Computed values

[DFT-HSE06] (0 0 1) Ta2NbW3Mo6 surface [Immm], 13.4-Å-thick slab: work function Φ = 4.6 eV
[DFT-PBEsol] MoSi2-type Au2Al [I4/mmm], Hg substituting for Al, 1 in 9: D(E) averaged from about 0.4 eV below to about 0.4 eV above EF = 0.250 states/eV per atom